Compound, Symmetry, Functional, Result
Rb4NpO5, I4, r²SCAN+U, "electrons per atom (filled shells, O 2p) 4.8; band centre from the valence band top (filled shells, O 2p) -1.60 eV"
Fe2Pd6Ag, C2/m, DFT-r2SCAN, mean Bader charge (Fe) 0.73 e; mean Bader charge (Pd) -0.26 e; mean Bader charge (Ag) 0.12 e
Na2CrVSe4, P2/m, DFT-r2SCAN, net moment 0.62 μB/atom
Ni4Zn3Si, P4/mmm, DFT-r2SCAN, field gradient Vzz (Si) -1.39 ×10²¹ V/m²; field gradient's asymmetry (Si) 0.00
Y3Ni4Zn2, Amm2, DFT-r2SCAN, elastic constant (C11) 131 GPa; elastic constant (C12) 85.2 GPa; elastic constant (C13) 87.9 GPa; elastic constant (C22) 130 GPa; elastic constant (C23) 74.2 GPa; elastic constant (C33) 132 GPa
Zr3AuAl3Si2, P-62m, DFT-r2SCAN, volume 17.4 Å³/atom
BaInAl, Pnma, DFT-r2SCAN, field gradient Vzz (Ba) 7.53 ×10²¹ V/m²; field gradient's asymmetry (Ba) 0.36; quadrupole coupling size (Ba) 43.0 MHz; highest NQR line (Ba) 22.0 MHz; field gradient Vzz (In) -1.44 ×10²¹ V/m²; field gradient's asymmetry (In) 0.46
V3Mo6Cr2, C2/m, DFT-r2SCAN, elastic constant (C46) -31.5 GPa
Sc3Ni6Ga2, Im-3m, DFT-r2SCAN, colour CIELAB (L*) 84; colour CIELAB (a*) 4; colour CIELAB (b*) 3; colour CIELAB (C*) 5
Sc6IrGa2, Immm, DFT-r2SCAN, states at Fermi level with spin-orbit coupling 0.50 per eV per atom
Sr6Pd2Cu, C2/m, r²SCAN+rVV10, elastic constant (C46) -0.3 GPa
NbAu3, P4/mmm, DFT-r2SCAN, absorption of a small sphere in water (400 to 700 nm) 18 μm²/μm³; absorption of a small sphere in water (700 to 1350 nm) 4.2 μm²/μm³